Calculated properties

1. low-density a-InGaZnO4 model with ρ = 4.75 g·cm⁻³, O atom (bonded to 3 In; 3.28 Å from the defect) at an O vacancy holding one H (charge +1; as H on metal; the missing O was bonded to 3 In; nearest metals In at 2.2 Å, In at 2.2 Å, In at 3.0 Å, Zn at 3.2 Å and In at 3.7 Å): r2SCAN (remark: not checked against measurements; a learned potential made the glass; without the cell's charged background, about 0.2 eV higher per unit of positive charge; with the core hole its sign may differ) initial-state contribution to the O 1s binding energy shift from the average over O atoms in the defect-free film 0.11 eV, O 1s binding energy shift without final-state effects, relative to the same atom in the absence of the defect 0.18 eV
2. amorphous In-Ga mixed oxide with a molar In-to-Ga ratio of 2:1, O atom (bonded to 2 In and 1 Ga; 2.80 Å from the defect) at interstitial H (charge -1; as H on metal; nearest metals In at 1.9 Å, In at 1.9 Å, In at 2.8 Å, In at 3.0 Å and In at 3.3 Å): r2SCAN (remark: not checked against measurements; a learned potential made the glass; usually not the lowest form at this charge; includes a lasting rearrangement of the glass; without the cell's charged background, about 0.2 eV higher per unit of positive charge; with the core hole its sign may differ) initial-state contribution to the O 1s binding energy shift from the average over O atoms in the defect-free film -0.34 eV, O 1s binding energy shift without final-state effects, relative to the same atom in the absence of the defect -0.09 eV